Simulation summary

With r2SCAN, we obtain for monoclinic Ti₄N₃SO [Cm, no. 8] a unit cell dimension a of 10.07 angstrom, a lattice constant b of 3.000 angstrom, a c lattice constant of 7.911 angstrom, a calculated density of 4.387 g/cm³, a mean NN distance of 2.060 angstrom and a lattice parameter β (conventional cell) of 116.9 degrees.
With r2SCAN, we obtain for monoclinic W₂Ru₃Ni [Cm, no. 8] (-1.2% biaxial strain parallel to (100)) a unit cell dimension a of 9.039 angstrom, a lattice constant b of 2.689 angstrom, a c lattice constant of 7.466 angstrom, a calculated density of 14.62 g/cm³, a mean NN distance of 2.623 angstrom and a shortest Ni–X distance (X in the first shell) of 2.603 angstrom.
With r2SCAN, we obtain for orthorhombic Sr₃PtAl₂InSn₂ [Amm2, no. 38] a unit cell dimension a of 4.646 angstrom, a lattice constant b of 13.06 angstrom, a c lattice constant of 7.734 angstrom, a calculated density of 6.114 g/cm³ and a mean NN distance of 2.968 angstrom.
Calculations on monoclinic SbAs₃Se₆ [P2₁/m, no. 11] with HSE06+D3 yield a unit cell dimension a of 11.58 angstrom, a lattice constant b of 3.787 angstrom, a c lattice constant of 12.12 angstrom, a calculated density of 5.368 g/cm³, a mean NN distance of 2.497 angstrom and a lattice parameter β (conventional cell) of 107.4 degrees.
Calculations on rhombohedral Sc₄Pt₂PdNi [R3̄m, no. 166] (pressure: 12 GPa) with r2SCAN yield a unit cell dimension a of 4.496 angstrom, a c lattice constant of 22.02 angstrom, a calculated density of 9.502 g/cm³, a mean NN distance of 2.711 angstrom, a shortest Sc–X distance (X in the first shell) of 2.697 angstrom and a maximum first-shell bond length around scandium of 3.175 angstrom.
With rev-vdW-DF2, we obtain for trigonal HfW₂O₈ [P3̄m1, no. 164] (-2% biaxial strain parallel to (0001)) a unit cell dimension a of 5.791 angstrom, a c lattice constant of 6.198 angstrom, a calculated density of 6.219 g/cm³, a mean NN distance of 1.807 angstrom, a shortest O–X distance (X in the first shell) of 1.748 angstrom and a maximum first-shell bond length around oxygen of 1.806 angstrom.
Calculations on Ca2BiScS5 [Cmc21] (at 6 GPa) with r2SCAN yield a unit cell dimension a of 3.903 angstrom, a lattice constant b of 16.39 angstrom, a c lattice constant of 12.05 angstrom, a calculated density of 4.261 g/cm³, a mean NN distance of 2.600 angstrom and an average distance from the Sc site to its 5 nearest neighbors of 2.468 angstrom.
Calculations on tetragonal BaBiSe₂F [P4/nmm, no. 129] (under uniaxial strain of +0.5% in the [110] direction) with HSE06 yield a unit cell dimension a of 4.267 angstrom, a c lattice constant of 14.95 angstrom, a calculated density of 6.384 g/cm³, a mean NN distance of 2.705 angstrom, a shortest F–X distance (X in the first shell) of 2.646 angstrom and a maximum first-shell bond length around fluorine of 2.646 angstrom.
With PBEsol, we obtain for wurtzite ZnS [P6₃mc, no. 186] a unit cell dimension a of 3.783 angstrom, a c lattice constant of 6.209 angstrom, a calculated density of 4.206 g/cm³ and a mean NN distance of 2.320 angstrom. Measurements on ZnS (P63mc) find a = 3.814, c = 6.258 Å (wurtzite, metastable phase, stable above 1020 C) and a density of 4.09 g/cm³ (wurtzite 2H, X-ray density).
With r2SCAN+rVV10, we obtain for orthorhombic BaPbPCl [Pmm2, no. 25] a unit cell dimension a of 4.314 angstrom, a lattice constant b of 6.224 angstrom, a c lattice constant of 4.672 angstrom, a calculated density of 5.440 g/cm³ and a mean NN distance of 2.938 angstrom.
With r2SCAN, we obtain for tetragonal SrLaRu₂Ge₂ [P4mm, no. 99] a unit cell dimension a of 4.358 angstrom, a c lattice constant of 7.184 angstrom, a calculated density of 6.984 g/cm³, a mean NN distance of 2.706 angstrom, a shortest Ru–X distance (X in the first shell) of 2.500 angstrom and a maximum first-shell bond length around ruthenium of 2.513 angstrom.
Calculations on C4H7BrClNS2 [Cc] with HSE06+D3 yield a unit cell dimension a of 15.04 angstrom, a lattice constant b of 5.603 angstrom, a c lattice constant of 12.19 angstrom, a calculated density of 1.943 g/cm³, a mean NN distance of 1.366 angstrom and a lattice parameter β (conventional cell) of 124.2 degrees.
Calculations on monoclinic CoI₃ [C2/m, no. 12] (under uniaxial strain of +1.6% in the [010] direction) with r2SCAN+rVV10 yield a unit cell dimension a of 6.628 angstrom, a lattice constant b of 11.69 angstrom, a c lattice constant of 6.783 angstrom, a calculated density of 5.822 g/cm³, a mean NN distance of 2.594 angstrom and a shortest I–X distance (X in the first shell) of 2.589 angstrom.
Calculations on monoclinic Ba₄Au₂O [P2₁/m, no. 11] with r2SCAN yield a unit cell dimension a of 7.658 angstrom, a lattice constant b of 7.915 angstrom, a c lattice constant of 9.039 angstrom, a calculated density of 6.072 g/cm³, a mean NN distance of 2.730 angstrom and a lattice parameter β (conventional cell) of 106.8 degrees.
With r2SCAN, we obtain for trigonal Ba₃SrFe₂Se₉ [P3m1, no. 156] (pressure: 3 GPa) (remark: not the ground state) a unit cell dimension a of 6.716 angstrom, a c lattice constant of 10.60 angstrom, a calculated density of 5.303 g/cm³, a mean NN distance of 2.640 angstrom, a shortest Ba–X distance (X in the first shell) of 3.284 angstrom and a maximum first-shell bond length around barium of 3.634 angstrom.
Calculations on trigonal TiPt₃S₄Se₄ [P3m1, no. 156] (pressure: 1 GPa) with r2SCAN+D3(BJ) yield a unit cell dimension a of 3.603 angstrom, a c lattice constant of 21.02 angstrom, a calculated density of 7.569 g/cm³ and a mean NN distance of 2.458 angstrom.